Calculated properties

PET-MAD-S 1.6 (machine-learned potential) gives trigonal Al6P5N in P31m a single-crystal elastic constant C44 of 47.40 GPa, a ν_H of 0.256, a Vickers hardness (empirical model) of 8.472 GPa, a polycrystalline longitudinal sound velocity of 8.306 km/s, a polycrystalline transverse sound velocity of 4.758 km/s and a θ_D from elastic constants of 595.4 K.